Crystal	Symmetry	System	Theory	Remark	Result
heavily doped BP (F-43m) with 1.56% substitution of B by C ([C] = 6.7×10²⁰ cm⁻³)	-	periodically repeated neutral dopants, lattice constants fixed at the undoped r2SCAN values, no SOC	HSE06 on r2SCAN geometries	not checked against measurements	Fermi level above the conduction band edge (undoped host with as many electrons in rigid bands) 0.200 eV; density of states at the Fermi level (undoped host with as many electrons in rigid bands) 5.2e+21 per eV per cm³
polar orthorhombic (Pca21) Hf0.5Zr0.5O2 with Al on 3.12% of the cation sites, Gd on 3.12% of the cation sites and compensating vacancies on 1.56% of the O sites	-	stress-free, one quasi-random Hf15Zr15AlGdO63 cell	r2SCAN+rVV10	-	mean static permittivity (at fixed strain) 23.2; static permittivity along the long axis a (at fixed strain) 19.4; static permittivity along b (at fixed strain) 24.7; static permittivity along the polar axis c (at fixed strain) 25.4
Ni	Fm-3m	B step (close-packed, with a triangular microfacet) on the (111) surface, unreconstructed, one layer high, from the vicinal (553) surface with terraces 9.2 Å wide	r2SCAN+rVV10 on rescaled PBEsol geometries	such dipoles came out smaller than the few measured ones	step dipole moment per period (positive if it lowers the work function) 0.158 D
reaction RuCp2* → Ru(cyclo[CCHCHCHCH])(Cp)* + H* on Ru(10-15) precovered with 1.8 (Cp) per nm²	-	periodic surface cell of 1.69 square nanometres	harmonic transition-state theory on r2SCAN+rVV10//rev-vdW-DF2	the same calculation in rev-vdW-DF2 missed its lab check on clean surfaces' barriers; may be too fast, as any rise to the separated fragments isn't counted	log10 of the reaction probability per collision from the gas (300 °C, if the layer doesn't block it) 0.0
InGaZnO4	P2/m	Mg on Zn's site next to N on O's site, with its cations ordered, on the O site with 2 Ga + 2 Zn neighbours at a mean 1.99 Å, net spin 2 μB at charge +3 and 1 μB at charge +2, in a metastable form at charge +3	DD-r2SCAN	one charge is never the lowest (negative U); the pair isn't bound at some charges	mass-weighted displacement ΔQ between the charge states (+3/+2) 3.26 amu^½ Å; largest displacement of an atom between the charge states (+3/+2) 0.19 Å
CaAu2	Imma	(101)-oriented single crystal, current in the (101) plane at 90° to [11-1], completely diffuse boundary scattering at the surfaces	r2SCAN + a Boltzmann size-effect model	not checked against measurements; its bulk resistivity comes from a calculation that missed its lab check	thin-film resistivity at 295 K (5 nm thick) 30.7 μΩ cm; thin-film resistivity at 295 K (10 nm thick) 23.4 μΩ cm; thin-film resistivity at 295 K (20 nm thick) 19.3 μΩ cm
an extra O atom in amorphous Ni60Nb40	-	in one cell, at the highest saddle of the easiest endless path, with nearby atoms Ni 1.96, Nb 2.00, Nb 2.06, Ni 2.10, Nb 2.43 Å away, without zero-point energy	r2SCAN meta-GGA	not checked against measurements; an unconverged hop may be higher; for H in metallic glasses such barriers are mostly above the measured ones; a learned potential made the glass	activation energy of permeation (per atom, from triplet O2 gas) -1.80 eV; activation energy of diffusion 1.55 eV
isolated slab with 8 metal-atom layers built from bulk ferroelectric Pca21 Hf0.5Zr0.5O2 in the (011) orientation	-	polarization along c, alternating Hf/Zr cation planes, 37 Å² surface cell with 3 O added per face in a peroxo configuration	r2SCAN+rVV10	not checked against measurements	mean cation Bader charge in cation layer 7 (counted from the polarization's positive face) 2.67 e; mean cation Bader charge in cation layer 8 (counted from the polarization's positive face) 2.61 e
cubic Y2O3	Ia-3	pair made of a zirconium atom occupying an yttrium lattice site and a fluorine atom occupying an oxygen lattice site, charge -1, spin 1/2, on the Y site with 6 O at a mean 2.28 Å, about C1 symmetry, nucleus: Y with 6 O at 2.24 to 2.38 Å, 3.71 Å from the atom with the most spin	PBEsol on HSE06 geometries	-	net spin on the atom (in its Voronoi cell) 0.125 electrons
Mg adatom on θ-TaN(0001) with 1 ML NH at the next N sites	-	-	transition-state theory on r2SCAN+rVV10 with rev-vdW-DF2's prefactor	this method missed its lab check on barriers; the program warned about an electronic state; the slab's magnetism may be an artefact; an idealized termination	rate per path of hopping in the easiest direction (25 °C) 21 s⁻¹; rate per path of hopping in the easiest direction (100 °C) 4600 s⁻¹; rate per path of hopping in the easiest direction (250 °C) 2.2e+06 s⁻¹; rate per path of hopping in the easiest direction (400 °C) 6.5e+07 s⁻¹
monoclinic HfO2	P21/c	Nb on Hf's site next to interstitial F, charge -2, spin 1, about C1 symmetry	HSE06 hybrid DFT	-	net spin on all the F atoms 0.01 electrons; net spin on all the Hf atoms 0.10 electrons; net spin on all the Nb atoms 1.48 electrons; net spin on all the O atoms 0.41 electrons
gas-phase protolysis SiH(N(CH3)2)3 + PH3 → CH3N(CH3)SiH(PH2)N(CH3)CH3 + HN(CH3)2	-	-	PW6B95-D3(BJ)//ωB97X-D3(BJ)	the same calculation in ωB97M-V missed its lab check on activation energies	activation enthalpy at 298 K (from separated reactants, singlet path) 133.2 kJ/mol
substitutional F at the O site in a-InGaZnO with In:Ga:Zn = 2:1:2	-	O site with d(O–Ga) = 1.90 Å and d(O–In) = 2.04, 2.11 Å in the defect-free cell	DD-PBE0	a learned potential made the glass; not checked against measurements; one site in one model; one of its charges may have a lower form	transition level below conduction band (+1/-1) -0.57 eV
β-Ga2O3	C2/m	S on O's site, charge +3, spin 1/2, on the O site with 3 Ga at a mean 1.91 Å, about C1 symmetry, nucleus: Ga with 3 O at 1.78 to 1.81 Å and 1 S at 2.36 Å, 2.36 Å from the atom with the most spin	r2SCAN on HSE06 geometries	this charge is never the stable one	quadrupole coupling eQVzz/h of ⁶⁹Ga 59.6 MHz; net spin on the atom (in its Voronoi cell) -0.003 electrons
amorphous In-Ga-Zn-O (In:Ga:Zn = 1:2:1)	-	O atom (neighbours Ga at 1.80 Å (which has 4 O), Zn at 1.89 Å (4 O), In at 2.05 Å (5 O)), quenched structure 5 without defects, reorganized into a lower-energy form, spectrum broadened by 1 eV, energy scale aligned using the measured ZnO peak	r2SCAN with a full core hole	not checked against measurements; a learned potential made the glass	peak cross-section of the O K-edge absorption (1st of 2 peaks) 0.85 Mb; peak cross-section of the O K-edge absorption (2nd of 2 peaks) 0.79 Mb
amorphous In-Ga-Zn-O (In:Ga:Zn = 3:2:1)	-	O atom (bonded to 3 In and 1 Ga; 3.97 Å from the defect) at an O vacancy (charge 0; the missing O was bonded to 1 In and 2 Ga; nearest metals In at 1.7 Å, Ga at 1.8 Å, Ga at 2.6 Å, Ga at 3.1 Å and In at 3.8 Å)	r2SCAN meta-GGA	not checked against measurements; a learned potential made the glass; with the core hole its sign may differ	initial-state O 1s binding-energy shift (relative to its element's mean in the defect-free film) 0.11 eV; initial-state O 1s binding-energy shift (relative to the same atom without the defect) -0.04 eV
gaseous TaCl4(dmae)	-	name: tetrachloro(2-dimethylaminoethoxo)tantalum	G0W0@ωB97X-D3(BJ)//ωB97X-D3(BJ)	not checked against measurements	binding energy of occupied level 19 (counted from the highest, with levels of like energy grouped) 17.0 eV; binding energy of occupied level 20 (counted from the highest, with levels of like energy grouped) 17.7 eV; binding energy of occupied level 21 (counted from the highest, with levels of like energy grouped) 20.5 eV; binding energy of occupied level 22 (counted from the highest, with levels of like energy grouped) 22.1 eV; binding energy of occupied level 23 (counted from the highest, with levels of like energy grouped) 23.8 eV; binding energy of occupied level 24 (counted from the highest, with levels of like energy grouped) 24.1 eV
monoclinic ZrO2	-	pair made of a silicon atom occupying a zirconium lattice site and a fluorine atom occupying an oxygen lattice site, charge 0, spin 1/2, on the O site with 4 Zr at a mean 2.21 Å, about C1 symmetry, nucleus: F with 3 Zr at 2.21 to 2.33 Å and 1 O at 2.48 Å, part of the defect, 2.76 Å from the atom with the most spin	r2SCAN on HSE06 geometries	this charge is never the stable one; in a test radical the isotropic part was over 25% off the all-electron value	isotropic ¹⁹F hyperfine coupling a 300 MHz; axial ¹⁹F hyperfine coupling b (A∥ = a + 2b) 33.9 MHz
antipolar orthorhombic (Pbca) ZrO2 with N on 1.56% of the anion sites and F on 1.56% of the anion sites	-	Zr32O62NF supercell, cell shape and volume relaxed to zero stress	r2SCAN+rVV10	-	mean Bader charge of Zr 2.69 e; mean Bader charge of O -1.35 e; mean Bader charge of N -1.66 e; mean Bader charge of F -0.82 e
threefold-coordinated Si defect (bonded to three Si) to which S is added, near the interface of HfO2 on (001)-oriented Si	-	at a depth of 0.6 Å in Si, measured from interface 1 between its upper (001) face and HfO2	r2SCAN meta-GGA	one site in one model; the site was built around H, so may be tight; a lower structure may be missing; the passivant also bonds to other atoms; the defect moves or rebonds away from this site; not checked against measurements	binding energy (positive if bound) relative to a free S atom (charge 0 before and after) 4.16 eV; binding energy (positive if bound) relative to a free S atom (Fermi level at the VBM of Si) 4.16 eV; binding energy (positive if bound) relative to a free S atom (Fermi level at mid-gap of Si) 4.16 eV; binding energy (positive if bound) relative to a free S atom (Fermi level at the CBM of Si) 4.02 eV
fourth intermediate in the aqueous cleavage of the Si-N bond of Si(OSiH3)(NH2)2-NHSiH3 (a cluster model of silicon oxynitride) by two HF	-	3 further explicit waters, etchant at 1 mol/L, its parts already together, associative path; at this point: adduct	B3LYP-D4/C-PCM	-	Si-N distance (bond to the leaving group) 1.773 Å; Si-F distance (new bond) 1.755 Å; angle between the new bond and the bond to the leaving group 178 degrees
O-vacancy–2H complex near the interface of a Si4O5N2 overlayer on Si(001)	-	0.6 Å deep in Si, measured from interface 2	HSE06 hybrid DFT	one site in one model	net spin moment (charge state 0) 0.00 μB
GaMe3 adsorbed on fluorinated α-Al2O3(0001), with 5.1 terminal F and 5.1 bridging F per nm²	-	coverage 0.73 per nm², intact	r2SCAN+rVV10	partly dissociated, with a bond stretched by over 18%; at best metastable, as a reacted form is lower in r2SCAN+rVV10; a bond of the surface opens	deformation energy of the surface 1.68 eV; deformation energy of the adsorbate 1.87 eV; interaction energy of the deformed adsorbate and surface -4.60 eV; nonlocal dispersion term of the adsorption energy -0.35 eV
Al	Fm-3m	randomly distributed S_Al substitutional defects, 5.8 for every 100 atomic sites of the perfect crystal	r2SCAN on PBEsol geometries	many defects may have changed form on relaxing	density of states at the Fermi level 0.37 states/(eV atom)
wurtzite GaN	P63mc	Al on Ga's site next to interstitial N, charge 0, C1 symmetry, local vibrational mode: the 6th highest of 6, in a phonon gap	r2SCAN meta-GGA	its lab check passed, but had no case like this	isotope shift of the harmonic wavenumber (¹⁵N in place of ¹⁴N at the defect's N) -2.4 cm-1; isotope shift of the harmonic wavenumber (¹⁵N in place of ¹⁴N at an N 1.37 Å from the defect's N) -1.6 cm-1
Na at the coincidence interface of Cu(111) with N-terminated TiN(111)	-	one solute atom per 0.66 nm², matched at 4:3 surface cells, rotated by 30°, TiN strained by -2.4% and -2.4%	RPBE	not checked against measurements; an idealized interface, with no sites tried inside the TiN; the two sides sheared, so it depends on the coverage	segregation energy from a substitutional site in bulk Cu (negative if bound) (most stable site) -1.30 eV
amorphous indium-zinc oxide (1:1 In:Zn)	-	Zn atom (bonded to 5 O; to 4 O without the defect; 2.99 Å from the defect) at an O vacancy (charge +2; the missing O was bonded to 3 In and 1 Zn; nearest metals Zn at 1.8 Å, In at 2.5 Å, In at 2.7 Å, In at 2.7 Å and Zn at 3.0 Å)	r2SCAN meta-GGA	not checked against measurements; a learned potential made the glass; includes a lasting rearrangement of the glass; without the cell's charged background, about 0.2 eV higher per unit of positive charge; with the core hole its sign may differ	initial-state Zn 1s binding-energy shift (relative to its element's mean in the defect-free film) -0.08 eV; initial-state Zn 1s binding-energy shift (relative to the same atom without the defect) -0.29 eV
amorphous gallium-zinc oxide (1:2 Ga:Zn)	-	O atom (neighbours Ga at 1.83 Å (which has 4 O), Ga at 1.95 Å (5 O), Zn at 2.14 Å (4 O), Zn at 2.37 Å (5 O); 2.97 Å from the defect) at an O vacancy (charge +2; the missing O was bonded to 2 Ga and 1 Zn; nearest metals Zn at 2.8 Å, Ga at 2.9 Å, Ga at 3.0 Å, Zn at 3.0 Å and Ga at 3.3 Å)	LAK ΔSCF on r2SCAN geometries	not checked against measurements; a learned potential made the glass; includes a lasting rearrangement of the glass; without the cell's charged background, about 0.2 eV higher per unit of positive charge	core-level O 1s binding-energy shift (relative to its element's mean in the defect-free film) 0.35 eV
antiferrodistortive SrTiO3	-	pair made of a missing titanium atom and a lanthanum atom occupying a strontium lattice site, charge -3, atom: Ti with 6 O at 1.78 to 2.05 Å, 3.9 Å from the defect	HSE06 ΔSCF on r2SCAN geometries	such values missed their lab check, which had only other elements	core-level Ti 2p binding-energy shift (relative to the perfect crystal) -0.52 eV
GaP	F-43m	P knock-on, single 15.7 eV recoil along [1 0.08 0.09] in a 144-atom cell at 0 K, 4-fold Ga coordination, launched 55° from the vector to a bonded neighbour, initial line of flight passing 1.4 Å from the Ga atom 4.3 Å ahead	r2SCAN molecular dynamics	-	distance of the struck atom from its site (at 3.43 fs) 0.34 Å; distance of the struck atom from its site (at 5.78 fs) 0.56 Å; distance of the struck atom from its site (at 8.23 fs) 0.78 Å; distance of the struck atom from its site (at 12.21 fs) 1.11 Å; distance of the struck atom from its site (at 18.13 fs) 1.56 Å; distance of the struck atom from its site (at 26.27 fs) 2.11 Å
substitutional Mn on the Al sublattice at the Σ3 (112)[1-10] symmetric tilt boundary in L12 Al3Sc	-	1.22 solutes per nm² of boundary	r2SCAN + Landauer transport	this method missed its lab check on pure metals' clean boundaries; what a magnetic solute adds depends strongly on the functional; may not be converged	specific resistance added to the clean boundary's 0.12 fΩ m²; specific resistance 1.90 fΩ m²; mean electron reflection probability 51.7 %; Landauer conductance per area 0.2716 ×10¹⁵ S/m²
α-CaF2	-	pair made of hydrogen in an interstitial position and a fluorine self-interstitial, charge 0, C3v symmetry, local vibrational mode: the 2nd highest of 4, a bend or wag of H across its bond to F, 2-fold degenerate	RPBE at r2SCAN's lattice	-	harmonic wavenumber 1155 cm-1